{"formula": "amorphous InGaZnO4 (cooled at 270 K/ps)", "case": "Ga atom (with a share of the trapped electrons; neighbours O at 1.82, 1.90 and 1.93 Å; nearest metal In at 2.72 Å; 1.63 Å from the defect) at an O vacancy (charge 0; the missing O was bonded to 2 In and 1 Ga; nearest metals Ga at 1.6 Å, In at 1.7 Å, In at 2.5 Å, In at 3.5 Å and In at 3.5 Å)", "xc": "LAK on r²SCAN geometries", "remark": "such values missed their lab check; a learned potential made the glass", "gallium-71 quadrupolar coupling C_Q [MHz]": 22.2, "asymmetry ηQ of the quadrupole coupling tensor": 0.77}
{"formula": "amorphous Ga2O3", "case": "Ga atom (bonded to 4 O at 1.85 to 1.89 Å) (the lower in coupling of 2 such), quenched sample no. 1, free of defects", "xc": "LAK on r²SCAN geometries", "remark": "such values missed their lab check; a learned potential made the glass", "gallium-71 quadrupolar coupling C_Q [MHz]": -12.1}
{"formula": "In-Ga-Zn oxide (amorphous, 1:3:2 metal atomic ratio)", "case": "Ga atom (bonded to 4 O at 1.80 to 1.86 Å), quenched sample no. 2, free of defects", "xc": "LAK on r²SCAN geometries", "remark": "such values missed their lab check; a learned potential made the glass", "gallium-71 quadrupolar coupling C_Q [MHz]": -13.9}